DFT results

| compound | space group | theory | bulk modulus [GPa] |
|---|---|---|---|
| cubic LiCuS | F$\bar{4}$3m | PET-OMAD-S (machine-learned potential) | 76 |